Computed values

When the nearest metal to an H on metal at an O vacancy holding two H (charge +2) in InGaZnO$_{4}$ in the amorphous phase is calculated with r2SCAN ΔSCF (remark: not checked against measurements; a learned potential made the glass; some sites include a lasting rearrangement of the glass), the 1-standard-deviation spread of the Ga 2p XPS chemical shift over the 6 sites at which that atom is gallium is 0.21 eV and the 1-standard-deviation spread of the Zn 2p XPS chemical shift over the 5 sites at which that atom is zinc is 0.43 eV. We ran LAK ΔSCF on r2SCAN geometries on the nearest metal to an H on metal at an O vacancy holding two H (charge +2) in non-crystalline In–Ga–Zn oxide with [In]:[Ga]:[Zn] = 1:3:6 (remark: not checked against measurements; a learned potential made the glass; some sites aren't minima in HSE06; some sites include a lasting rearrangement of the glass) and found that its 1-standard-deviation spread of the Ga 2p XPS chemical shift over the 4 sites at which that atom is gallium is 0.21 eV.